Computed values

- Zr2Fe12P7 (P-6), (10-10) surface: PET-MAD, on structures that it relaxed and DFT didn't (remark: on the Fe2P side of (10−10), next to Fe) dissociation barrier of adsorbed H2 (MLIP, on MLIP-relaxed structures) 0.01 eV, MLIP transition-state energy for H2 dissociation on MLIP-relaxed structures -1.02 eV, co-adsorption energy of neighbouring H2 fragments from a machine-learning interatomic potential at its own optimised geometries -1.46 eV